Calculated properties

formula, system, functional, remark, result
adsorbed Al(Me-amd)(C2H5) on RuAl(110) with Al/Ru termination, "Me-amd: N,N'-dimethylacetamidinate", optB88-vdW//rev-vdW-DF2, the same calculation in rev-vdW-DF2 missed its lab check, formation energy w.r.t. Al(s) + CH4(g) + NH3(g) + H2(g) 2.31 eV
a-In-Ga-Zn-O (In:Ga:Zn = 2:1:1) containing an O_i defect, "site hosting a peroxide (O₂²⁻) unit at defect charge 0, one O lying 2.12 and 2.22 Å from two In, the other 2.01 Å from Zn and 2.16 Å from In, electron chemical potential at the CBM, ½O2 reference state", HSE06 (relaxed in HSE06), "a learned potential made the glass; not checked against measurements, and a related check on crystals missed; one site in one model", "defect formation energy, q = -1 0.60 eV; defect formation energy, q = -2 -0.19 eV"
Al(C2H5)Cl adsorbed on Al/Cu-terminated θ-CuAl2(101), -, rev-vdW-DF2, this method missed its lab check, formation energy w.r.t. Al(s) + CH4(g) + HCl(g) + H2(g) -0.65 eV
hfac adsorbed on Al/Cu-terminated η2-CuAl(001) (axes b < c < a), hfac: hexafluoroacetylacetonate, r2SCAN+rVV10//rev-vdW-DF2, "the same calculation in rev-vdW-DF2 missed its lab check; some starts fell apart, so it may be short-lived", ΔE_f [H2O(g)/CH4(g)/HF(g)/H2(g) reference] 7.36 eV
N_O near the a-HfO2/a-InGaZn4O7 interface, "0.8 Å into the amorphous InGaZn4O7 from interface 2, at a site bonded to 1 Hf + 1 In + 2 Zn, Fermi level at the VBM of amorphous InGaZn4O7, against N2 molecules and O2 molecules", HISS, one site in one model; includes a wider rearrangement of the stack; not converged with the cell's size; not checked against measurements, formation energy (q = +4) -6.31 eV; formation energy (q = +3) -3.18 eV; formation energy (q = +2) -0.83 eV
CH3CHOH adsorbed on a Rh(111) slab already carrying 2.5 Me-amd per nm², "1.57 nm² cell, Me-amd: N,N'-dimethylacetamidinate", RPBE//rev-vdW-DF2, the same calculation in rev-vdW-DF2 missed its lab check on clean surfaces, "formation energy E_f with respect to gaseous CH4, H2O and H2 3.03 eV"
cyclo-CCCHCH(O)CHCH adsorbed on Ir(100), -, r2SCAN+rVV10//rev-vdW-DF2, the same calculation in rev-vdW-DF2 missed its lab check, "formation energy E_f with respect to gaseous H2O, CH4 and H2 6.53 eV"
vacancy on the Si site near the interface of SiO2 and relaxed Si0.5Ge0.5 (001), "z = 8.9 Å into Si0.5Ge0.5 from interface 2, NN: 2 Ge + 2 Si, E_F = Si0.5Ge0.5 VBM, against Si", r2SCAN, one site in one model; a nearby site is lower; a lower state of another sort isn't counted; not checked against measurements, formation energy (q = -3) 4.84 eV